At the r2SCAN+rVV10 level, initially bare m-ZrO₂(1̄11) after adsorption of 3.0 HBr/nm² (in-plane supercell area: 1.33 nm2) (remark: a rebuilt layer, which a real surface needn't reach; from a provisional projection) shows a mean ICOHP in the starting surface of the oxygen–zirconium back bonds that remain intact, surface O subsequently bonded to 1 added H of -6.47 eV and a mean ICOHP per intact O–Zr back bond in the modified surface, surface O carrying 1 added H of -4.02 eV.